Calculated properties

Task: estimate the r2SCAN+rVV10 result for orthorhombic O4VW (Pmn2_1).
Answer: calculated band gap 0.00 eV

Task: estimate the WC result for a neutral Sr vacancy in a sheet of SrO4Cl2 (28-atom cell).
Answer: net spin moment of the cell 2 μB and largest spin moment on one atom 0.102 μB

Q: What does OFR2 give for Hf on the Mo site in tetragonal C4MoNb2Ti (I-4m2) (1 out of 4)?
A: The density of states within about 0.4 eV of the Fermi level is 0.385 states/eV per atom.

Q: What does HSE06 give for the (110) surface of Pt8Sb (I4/mmm) (11.9 Å film)?
A: The calculated band gap is 0.00 eV.

Task: estimate the r²SCAN result for Cu on the vanadium site in B2 RuV (6.25% Cu doping).
Answer: density of states within about 0.4 eV of the Fermi level 1.225 states/eV per atom

Task: estimate the PBEsol result for a neutral Ti vacancy in BaCa2Ti2H14 (I4/mmm) (38-atom cell, from the pure elements).
Answer: formation energy 5.23 eV

Task: estimate the HSE06 result for monoclinic CaCs2S4Zn2 (C2/m).
Answer: formation energy -1.39 eV per atom

Q: What does PBEsol give for Pb on the Si site (9-fold site) in tetragonal pentatantalum trisilicide (16.7% Pb doping)?
A: The density of states within about 0.4 eV of the Fermi level is 0.397 states/eV per atom.

Q: What does AM05 give for a neutral Al vacancy defect (site 2 of 3) in rhombohedral Al2S3 (aluminium sulphide) (R-3) (supercell of 70 atoms, under aluminum-rich conditions) (remark: doubtful: it includes the strain energy of another functional's geometry)?
A: The formation energy is 6.08 eV.

Q: What does HSE06 give for Ni on the Fe site (site 2 of 2) in tetragonal CoFe2Pt3 (P4/mmm) (25% Ni doping)?
A: The density of states within about 0.4 eV of the Fermi level is 0.415 states/eV per atom, the spin polarisation near the Fermi level is -47.33 %, the net spin moment of the cell is 17.6 μB and the largest spin moment on one atom is 3.497 μB.

Task: estimate the MACE-MPA-0 (machine-learned potential) result for FeCoNi2 (Pm) (remark: doubtful: it relaxed to a cell whose proportions differ from the given one's by over 8%).
Answer: volume 11.2 Å³ per atom

Task: estimate the HSE06 result for the (010) surface of Mg2CdS2Se (Cmc21) (7.1 Å film).
Answer: calculated band gap 3.50 eV